Simulation summary

At the LAK on r2SCAN geometries level, an O atom (bonded to 3 In; 2.62 Å from the defect) at interstitial H (charge -1; as H on metal; nearest metals In at 1.8 Å, Zn at 2.0 Å, In at 2.2 Å, In at 2.7 Å and Zn at 2.8 Å) in non-crystalline InGaZnO<sub>4</sub> (remark: such values missed their lab check; a learned potential made the glass; usually not the lowest form at this charge) shows a ¹⁷O quadrupolar coupling constant C_Q of 3.34 MHz.